Calculated properties

According to GGA-PBEsol, ZnBeMg2Se4 in I-42m, no. 121 has a CBM effective mass of 0.17 m_e.
According to r2SCAN meta-GGA, SnCs2S2O8 in R-3m, no. 166 has a CBM effective mass of 1.18 m_e.
At the r2SCAN meta-GGA level, CaBaBO3F in P-6, no. 174 shows a CBM effective mass of 0.53 m_e.
At the MVS level, Ge7Si3 in R3m shows a CBM effective mass of 0.26 m_e.